DFT results

the reaction H2O* + O* → 2 OH* on Si-terminated tetragonal WSi2(112) | harmonic transition-state theory on rev-vdW-DF2 (remark: this method missed its lab check on barriers; the surface itself rearranges) | base-10 logarithm of the per-site reverse rate constant in s⁻¹ at 300 °C and unit coverages 1.0
the reaction CH3CH2CH2CH3* → CH3CH2CH2CH2* + H* on Al/Ir-terminated IrAl(110) | harmonic transition-state theory on RPBE//rev-vdW-DF2 | base-10 logarithm of the per-site reverse rate constant in s⁻¹ at 300 °C and unit coverages 6.7 | log10 of the reaction probability per gas-surface collision at 300 °C -12.9
the reaction SiHI3* → SiI3* + H* on Ru/Si-terminated CsCl-type RuSi(110) | harmonic transition-state theory on RPBE//rev-vdW-DF2 (remark: the path may rise further; it probably has a faster way to split; only an estimate, as no saddle converged) | base-10 logarithm of the per-site reverse rate constant in s⁻¹ at 300 °C and unit coverages -1.2 | log10 of the reaction probability per gas-surface collision at 300 °C -8.5
the reaction Ta(C2H4)Cl4* → TaCl4* + C2H4* on Al-terminated Al3Ta(110) | harmonic transition-state theory on rev-vdW-DF2 (remark: this method missed its lab check on barriers; the program warned about an electronic state) | base-10 logarithm of the per-site reverse rate constant in s⁻¹ at 300 °C and unit coverages 2.5
the reaction Ni(CH3N(CH2)CH2CH2N(CH3)CH3)* → Ni* + CH3N(CH2)CH2CH2N(CH3)CH3* on Ni/Si-terminated NiSi(111) | harmonic transition-state theory on optB88-vdW//rev-vdW-DF2 (remark: the same calculation in rev-vdW-DF2 missed its lab check on barriers; the surface itself rearranges; a lower minimum than the products' lies just after the saddle) | base-10 logarithm of the per-site reverse rate constant in s⁻¹ at 300 °C and unit coverages 10.0
reaction Ti(C6H6)2* → Ti(C6H6)* + C6H6* on Si-terminated C54-TiSi2(111) precovered with 17.6 Si per nm², periodic surface cell of 1.82 square nanometres | harmonic transition-state theory on rev-vdW-DF2 (remark: this method missed its lab check on clean surfaces' barriers; the surface itself rearranges; the layer rearranges into a lower form than its reference; an adsorbed state may be short-lived; the layer is metastable; DFT didn't follow the whole path) | base-10 logarithm of the per-site reverse rate constant in s⁻¹ at 300 °C and unit coverages -5.3
the reaction Ru(PF2)2(PF3)2* → Ru(PF2)2(PF3)* + PF3* on Ru(0001) | harmonic transition-state theory on r2SCAN+rVV10//rev-vdW-DF2 (remark: the same calculation in rev-vdW-DF2 missed its lab check on barriers; a ligand is bound by another atom than usual) | base-10 logarithm of the per-site reverse rate constant in s⁻¹ at 300 °C and unit coverages 2.7
W(C2H4)Br4(a) → WBr4(a) + C2H4(a) on the tungsten (110) surface | harmonic transition-state theory on optB88-vdW//rev-vdW-DF2 (remark: the same calculation in rev-vdW-DF2 missed its lab check on barriers; only an estimate, as no saddle converged; a reactant or product has no intact minimum) | base-10 logarithm of the per-site reverse rate constant in s⁻¹ at 300 °C and unit coverages 3.2
reaction Mo((CH3)3CN)* → Mo(CH3C(CH2)(CH3)N)* + H* on Mo/N-terminated β-Mo2N(001) | harmonic transition-state theory on rev-vdW-DF2 (remark: this method missed its lab check on barriers) | base-10 logarithm of the per-site reverse rate constant in s⁻¹ at 300 °C and unit coverages 5.5
the reaction Al(Me-amd)Cl2* → Al(Me-amd)Cl* + Cl* on Al/Sc-terminated Al3Sc(111), Me-amd: N,N'-dimethylacetamidinate | harmonic transition-state theory on rev-vdW-DF2 (remark: this method missed its lab check on barriers; an earlier saddle may be higher) | base-10 logarithm of the per-site reverse rate constant in s⁻¹ at 300 °C and unit coverages 8.9 | log10 of the reaction probability per gas-surface collision at 300 °C 0.0
bond scission in adsorbed C2H6 to give 2 CH3* on the N/Ti-terminated surface of TiN(100) | harmonic transition-state theory on RPBE//rev-vdW-DF2 | base-10 logarithm of the per-site reverse rate constant in s⁻¹ at 300 °C and unit coverages -9.6 | log10 of the reaction probability per gas-surface collision at 300 °C -31.3
surface reaction TiCl4(ads) + AlI2(ads) → AlClI2(ads) + TiCl3(ads) on Al-terminated Al3Ti(110) | harmonic transition-state theory on r2SCAN+rVV10//rev-vdW-DF2 (remark: the same calculation in rev-vdW-DF2 missed its lab check on barriers; may include the slab's own magnetism; the saddle has no imaginary mode on a rigid slab; the program warned about an electronic state) | base-10 logarithm of the per-site reverse rate constant in s⁻¹ at 300 °C and unit coverages 10.5